When decomposition of adsorbed CCC(C)CCHC(C)O to adsorbed CCC(C)CCHCO and adsorbed atomic carbon on the Ru(10-11) surface is calculated with harmonic transition-state theory on optB88-vdW//rev-vdW-DF2 (remark: the same calculation in rev-vdW-DF2 missed its lab check on barriers), the log10 of the forward rate constant in s⁻¹ (200 °C) is 4.1, the log10 of the forward rate constant in s⁻¹ (300 °C) is 5.7, the log10 of the forward rate constant in s⁻¹ (400 °C) is 6.9 and the log10 of the backward rate constant in s⁻¹ (300 °C, per site at unit coverages) is 1.7.

When splitting of CH2CC* into co-products CH2* and C2* on the (111) face of molybdenum is calculated with harmonic transition-state theory on r²SCAN+rVV10//rev-vdW-DF2 (remark: the same calculation in rev-vdW-DF2 missed its lab check on barriers), the log10 of the forward rate constant in s⁻¹ (200 °C) is 5.2, the log10 of the forward rate constant in s⁻¹ (300 °C) is 6.6, the log10 of the forward rate constant in s⁻¹ (400 °C) is 7.5 and the log10 of the backward rate constant in s⁻¹ (300 °C, per site at unit coverages) is 4.4.

We ran harmonic transition-state theory on r²SCAN+rVV10//rev-vdW-DF2 on the reaction CF* → C* + F* on Ir(211) (remark: the same calculation in rev-vdW-DF2 missed its lab check on barriers) and found that its log10 of the forward rate constant in s⁻¹ (200 °C) is 2.6, its log10 of the forward rate constant in s⁻¹ (300 °C) is 4.5, its log10 of the forward rate constant in s⁻¹ (400 °C) is 5.8 and its log10 of the backward rate constant in s⁻¹ (300 °C, per site at unit coverages) is 1.0.

We ran harmonic transition-state theory on RPBE//rev-vdW-DF2 on the splitting of cyclo[CH2CH2CH2CH2CH] into cyclo[CH2CH2CH2CHCH] and atomic hydrogen on silicon-terminated MnP-type RhSi(011) (all species adsorbed, axes b < a < c) and found that its log10 of the forward rate constant in s⁻¹ (200 °C) is 1.3, its log10 of the forward rate constant in s⁻¹ (300 °C) is 3.4, its log10 of the forward rate constant in s⁻¹ (400 °C) is 4.8 and its log10 of the backward rate constant in s⁻¹ (300 °C, per site at unit coverages) is 7.9.

When the H-elimination step SiHN(C(CH3)(NCH3))(CH3)(ad) → SiN(C(CH3)(NCH3))(CH3)(ad) + H(ad) on Ni(111) is calculated with harmonic transition-state theory on rev-vdW-DF2 (remark: this method missed its lab check on barriers), the log10 of the forward rate constant in s⁻¹ (200 °C) is 9.3, the log10 of the forward rate constant in s⁻¹ (300 °C) is 9.9, the log10 of the forward rate constant in s⁻¹ (400 °C) is 10.3 and the log10 of the backward rate constant in s⁻¹ (300 °C, per site at unit coverages) is 6.4.

We ran harmonic transition-state theory on optB88-vdW//rev-vdW-DF2 on MoO(NH)Cl2* → MoO(NH)Cl* + Cl* on the Mo/N-terminated β-Mo2N(001) surface (remark: the same calculation in rev-vdW-DF2 missed its lab check on barriers; the program warned about an electronic state) and found that its log10 of the forward rate constant in s⁻¹ (200 °C) is 9.3, its log10 of the forward rate constant in s⁻¹ (300 °C) is 9.9, its log10 of the forward rate constant in s⁻¹ (400 °C) is 10.4 and its log10 of the backward rate constant in s⁻¹ (300 °C, per site at unit coverages) is 12.0.

We ran harmonic transition-state theory on r²SCAN+rVV10//rev-vdW-DF2 on the reaction CH2C* → CH2* + C* on Si-terminated Mo5Si3(110) (remark: the same calculation in rev-vdW-DF2 missed its lab check on barriers; the barrier may be too low, as DFT didn't follow the whole path) and found that its log10 of the forward rate constant in s⁻¹ (200 °C) is -5.2, its log10 of the forward rate constant in s⁻¹ (300 °C) is -2.0, its log10 of the forward rate constant in s⁻¹ (400 °C) is 0.2 and its log10 of the backward rate constant in s⁻¹ (300 °C, per site at unit coverages) is 4.3.

When the reaction cyclo[C(CH2CH3)(SiH)CHCHCHCH]* → (EtCp)* + SiH* on Ru/Si-terminated CsCl-type RuSi(110) is calculated with harmonic transition-state theory on optB88-vdW//rev-vdW-DF2 (remark: the same calculation in rev-vdW-DF2 missed its lab check on barriers), the log10 of the forward rate constant in s⁻¹ (200 °C) is 7.2, the log10 of the forward rate constant in s⁻¹ (300 °C) is 8.4, the log10 of the forward rate constant in s⁻¹ (400 °C) is 9.2 and the log10 of the backward rate constant in s⁻¹ (300 °C, per site at unit coverages) is 9.7.

When the reaction NbCp(CO)3* → Nb(CO)3* + (Cp)* on Si-terminated NbSi2(10-12) is calculated with harmonic transition-state theory on r²SCAN+rVV10//rev-vdW-DF2 (remark: the same calculation in rev-vdW-DF2 missed its lab check on barriers; the surface itself rearranges; the saddle has no imaginary mode on a rigid slab; the barrier may be too low, as DFT didn't follow the whole path; the barrier may be far too high, as the path may not begin at the reactant's lowest pose; DFT didn't follow the whole path), the log10 of the forward rate constant in s⁻¹ (200 °C) is -4.7, the log10 of the forward rate constant in s⁻¹ (300 °C) is -1.7 and the log10 of the forward rate constant in s⁻¹ (400 °C) is 0.5.

We ran harmonic transition-state theory on rev-vdW-DF2 on the reaction Ti(N(CH3)2)2(NH2)Cl2* → Ti(N(CH3)2)2(NH2)Cl* + Cl* on N/Ti-terminated TiN(100) (remark: this method missed its lab check on barriers) and found that its log10 of the forward rate constant in s⁻¹ (200 °C) is 6.7, its log10 of the forward rate constant in s⁻¹ (300 °C) is 7.7, its log10 of the forward rate constant in s⁻¹ (400 °C) is 8.5 and its log10 of the backward rate constant in s⁻¹ (300 °C, per site at unit coverages) is 6.5.

We ran harmonic transition-state theory on RPBE//rev-vdW-DF2 on the reaction Ru(dmbd)(CO)* → Ru(dmbd)* + CO* on Al-terminated RuAl(100) (dmbd: 2,3-dimethylbutadiene) and found that its log10 of the forward rate constant in s⁻¹ (200 °C) is -8.3, its log10 of the forward rate constant in s⁻¹ (300 °C) is -4.5, its log10 of the forward rate constant in s⁻¹ (400 °C) is -1.9 and its log10 of the backward rate constant in s⁻¹ (300 °C, per site at unit coverages) is 6.6.

We ran harmonic transition-state theory on RPBE//rev-vdW-DF2 on the reaction cyclo[CCCH2CHCHCHCHCH2]* → cyclo[CCCH2CHCHCHCHCH]* + H* on Al/Ir-terminated IrAl(110) and found that its log10 of the forward rate constant in s⁻¹ (200 °C) is -3.2, its log10 of the forward rate constant in s⁻¹ (300 °C) is -0.3, its log10 of the forward rate constant in s⁻¹ (400 °C) is 1.8 and its log10 of the backward rate constant in s⁻¹ (300 °C, per site at unit coverages) is -0.8.

We ran harmonic transition-state theory on rev-vdW-DF2 on the reaction Sc(MeCp)2* + H* → Sc(MeCp)* + MeCpH* on Al/Sc-terminated Al3Sc(111) (MeCpH: 1-methylcyclopentadiene) (remark: this method missed its lab check on barriers; the surface itself rearranges; only an estimate, as no saddle converged) and found that its log10 of the forward rate constant in s⁻¹ (200 °C, per site at unit coverages) is -3.9, its log10 of the forward rate constant in s⁻¹ (300 °C, per site at unit coverages) is -1.1, its log10 of the forward rate constant in s⁻¹ (400 °C, per site at unit coverages) is 0.9 and its log10 of the backward rate constant in s⁻¹ (300 °C, per site at unit coverages) is 5.7.

We ran harmonic transition-state theory on rev-vdW-DF2 on NHN(a) → NH(a) + N(a) on the Cu(111) facet (remark: this method missed its lab check on barriers) and found that its log10 of the forward rate constant in s⁻¹ (200 °C) is -0.7, its log10 of the forward rate constant in s⁻¹ (300 °C) is 1.5, its log10 of the forward rate constant in s⁻¹ (400 °C) is 3.1 and its log10 of the backward rate constant in s⁻¹ (300 °C, per site at unit coverages) is 2.2.

We ran harmonic transition-state theory on optB88-vdW//rev-vdW-DF2 on the CH3O* → CH3* + O* step on the Si-terminated PtSi(011) slab (axes b < a < c) (remark: the same calculation in rev-vdW-DF2 missed its lab check on barriers) and found that its log10 of the forward rate constant in s⁻¹ (200 °C) is -9.7, its log10 of the forward rate constant in s⁻¹ (300 °C) is -5.9 and its log10 of the forward rate constant in s⁻¹ (400 °C) is -3.1.

When the reaction Rh(acac)(CO)2* → Rh(acac)(CO)* + CO* on Rh(111) precovered with 5.1 O per nm² (1.57 nm² cell, acac: acetylacetonate) is calculated with harmonic transition-state theory on r²SCAN+rVV10//rev-vdW-DF2 (remark: the same calculation in rev-vdW-DF2 missed its lab check on clean surfaces' barriers; the slab's lower magnetic state isn't used; may be too fast, as any rise to the separated fragments isn't counted), the log10 of the forward rate constant in s⁻¹ (200 °C) is 7.8, the log10 of the forward rate constant in s⁻¹ (300 °C) is 8.7, the log10 of the forward rate constant in s⁻¹ (400 °C) is 9.4 and the log10 of the reaction probability per collision from the gas (300 °C, if the layer doesn't block it) is 0.0.